Computed values

With DD-PBE0 on HSE06 geometries, we obtain for gold incorporated on the gallium sublattice (Au_Ga) in monoclinic InGaZnO4 (space group #10) (Ga and Zn ordered in rows, charge +1, spin 1/2, about Cs symmetry, nucleus: Zn with 4 O at 1.95 to 2.00 Å, 2.0 Å from the atom with the most spin, mean of 2 alike) (remark: the isotropic part lacks core polarization) an isotropic ⁶⁷Zn hyperfine coupling a of -11.0 MHz and an axial ⁶⁷Zn hyperfine coupling b (A∥ = a + 2b) of 1.93 MHz.
Calculations on a vacancy of Zn next to interstitial H in wurtzite ZnO (space group P63mc) (charge +1, spin 1, about Cs symmetry, nucleus: Zn with 4 O at 1.94 to 2.02 Å, 2.02 Å from the atom with the most spin, mean of 2 alike) with DD-PBE0 on HSE06 geometries (remark: the isotropic part lacks core polarization) yield an isotropic ⁶⁷Zn hyperfine coupling a of -9.73 MHz and an axial ⁶⁷Zn hyperfine coupling b (A∥ = a + 2b) of 1.23 MHz.
Calculations on zinc incorporated on the gallium sublattice (Zn_Ga) in monoclinic Ga2O3 (charge +1, spin 1, on the Ga site with 4 O at a mean 1.84 Å, about Cs symmetry, nucleus: Zn with 4 O at 1.85 to 2.01 Å, part of the defect, 2.01 Å from the atom with the most spin) with DD-PBE0 on HSE06 geometries (remark: the isotropic part lacks core polarization) yield an isotropic ⁶⁷Zn hyperfine coupling a of -12.4 MHz and an axial ⁶⁷Zn hyperfine coupling b (A∥ = a + 2b) of 0.62 MHz.